Calculated properties

Formula	Space group	Method	Crystallographic density Dx [g cm⁻³]	Cohesive energy (E_coh) [eV atom⁻¹]	D(EF) [per eV per atom]
LiAcSb2Se	P4/nmm	r2SCAN+rVV10	6.94	3.99	0.315